DFT results

HSE06 run on Ag₂Cs₃F₉Pd (P3̄m1) finished: calculated least direct gap = 0.62 eV, calculated band gap with spin-orbit coupling = 0.61 eV, calculated least direct gap with spin-orbit coupling = 0.61 eV